Simulation summary

Ru (0001), bare, reaction MoCl5 → MoCl4* + Cl* at a full inhibitor layer of acetylacetone (enol) (bound by Hacac → C5H7O2* + ½ H2; 2.5 per nm²), 1.57 nm² cell by optB88-vdW//r²SCAN+rVV10 (remark: not checked against measurements; the inhibitors move aside, over an unknown barrier) -> reaction energy (from the separated reactants to the adsorbed products) -3.94 eV
the reaction COOH* → CO2* + H* on Mo(110) by r²SCAN+rVV10//rev-vdW-DF2 (remark: not checked against measurements) -> reaction energy (each species adsorbed separately) -0.87 eV